Simulation summary

[r²SCAN] FeLaSi (No. 129): density of states within about 0.2 eV of the Fermi level = 0.905 states/eV per atom